Calculated properties

compound  space group  method  shear modulus [GPa]  Young's modulus [GPa]  Poisson ratio  density [g/cm³]  hydrostatic bulk modulus [GPa]  universal anisotropy index
Ca2Pd3Si  R-3m  r²SCAN  40.2  107  0.33  6.51  104  0.90
Ca₃Sn₂S₇  P6₃, #173  r²SCAN+rVV10  20.5  53.7  0.31  3.13  45.4  0.47
Pd₃AuB  Amm2, #38  r²SCAN  26.8  76.4  0.42  12.3  168  1.6
BaLa₂MgRu  P4/mmm, #123  r²SCAN  19.1  49.1  0.28  5.31  36.6  0.64
ScHfCoZn  P4mm  r²SCAN  65.3  163  0.25  8.49  108  0.20
TiNbP  Pnma  r²SCAN  103  260  0.26  6.14  183  0.19
ordered Ba₀.₅Ca₁.₅Ga  Cmmm, #65  r²SCAN  9.0  24.0  0.33  3.01  23.8  5.9
CaLaFeSbO6  P1  r²SCAN+U  57.9  154  0.33  5.94  145  0.21
In₃SbTe₂  Immm, #71  r²SCAN+rVV10  26.5  68.3  0.29  6.92  53.5  0.40
Cu₂AuGa  Pmmn, #59  r²SCAN  40.1  110  0.37  11.8  144  0.14
CoAu₂(CN)₈·8H₂O  P1̄, #2  r²SCAN+rVV10  8.4  22.3  0.32  2.65  17.4  4.3
Y₃Pd₂Ag₃  P6̄2m, #189  r²SCAN  30.0  80.1  0.34  7.66  81.5  0.13